GaAlNP (P3m1), (11-20) slab, 5.3-Å-thick slab by WC (remark: doubtful: it includes the strain energy of another functional's geometry) => E_surf 0.86 J/m²
MnFe (Pm-3m), (110) slab, 3.9-Å-thick slab by LDA (remark: doubtful: it includes the strain energy of another functional's geometry) => E_surf 3.18 J/m²